* LaSc2Ni [P4/mmm], Co substituting for Ni, 1 in 8: r2SCAN meta-GGA density of states within about 0.4 eV of the Fermi level 1.043 states/eV per atom
* Y4ZnAl3 [P4/mmm, #123]: MACE-MPA-0 (machine-learned potential) bulk modulus 62 GPa
* CuAl2Se3I [Cm], (010) surface, 5.8 Å film: r2SCAN+D3(BJ)-ATM electron affinity 4.59 eV
* ScCo2In [P4/mmm, #123]: HSE06 hybrid DFT density of states within about 0.4 eV of the Fermi level 0.238 states/eV per atom
* ordered GaSe0.5S0.5, S-site As in a sheet, substitution level 1/8: PBEsol+D3 electron affinity 5.32 eV
* FeHgO [C2/m, #12], (100) facet, d_slab = 4.3 Å: MGGAC largest spin moment on one atom 3.486 μB
* CuGaSiSe4 [I-4], Zn substituting for Ga, 1 in 5: PBEsol+D3(BJ) (remark: doubtful: it includes the strain energy of another functional's geometry) substitution energy 0.75 eV
* ZrAuCu4 [F-43m, #216]: HSEsol density of states within about 0.4 eV of the Fermi level 0.348 states/eV per atom